[optB88-vdW] orthorhombic W₂MoReS₈ (Imm2), [100] axis strained uniaxially by -3.6%: density of states within about 0.4 eV of the Fermi level = 0.211 states/eV per atom, energy relative to the unstrained cell = 13.30 meV/atom, uniaxial stress, positive in tension = -7.044 GPa
[vdW-DF2] trigonal Hf₂WMo₃N₆ (P3m1), [0001] axis strained uniaxially by +0.8%: density of states within about 0.4 eV of the Fermi level = 0.412 states/eV per atom